r2SCAN run on W/TaN/W trilayer of bcc W(110) and approximately 5 Å of TaN quenched from the melt, lowest total energy among 3 small samples, stack order bottom → top, close-packed rows aligned parallel (remark: a learned potential made the glass; the film has reacted with the leads) finished: mean Bader partial charge of N in the interlayer = -1.66 e, mean Bader partial charge of Ta in the interlayer = 1.53 e
r2SCAN run on fluorite CoSi₂(111)/CoSi₂(111) interface (Si termination on both sides) with 11.4 × 10¹⁴ N atoms/cm², listed from the bottom up, close-packed rows parallel, the two leads twinned (remark: an idealized interface; a lower structure may exist) finished: mean Bader partial charge of N in the interlayer = -2.35 e, minimum N-Si internuclear distance = 1.71 angstrom, minimum N-Co internuclear distance = 2.07 angstrom